Computed values

We ran BEEF-vdW on a neutral vacant iridium site in Ca2Ir3Si [#166] (24-atom cell, from the pure elements) and found that its formation energy E_f is 1.38 eV.
We ran PET-OMat-S (machine-learned potential) on a neutral vacant zirconium site (site 4 of 4) in Zr8Ga4CN3 [#164] (48-atom cell, from the pure elements) and found that its formation energy E_f is 3.03 eV.